First-principles data

Task: estimate the rev-vdW-DF2 result for O adatom on the Ir(211) surface with an initial CO areal density of 9.1 nm⁻² (1.09 nm² cell) (remark: this method missed its lab check on clean surfaces).
Answer: formation energy referenced to gas-phase H2O and H2 1.02 eV and ΔE_ads relative to the clean surface (positive = weaker adsorption) 1.23 eV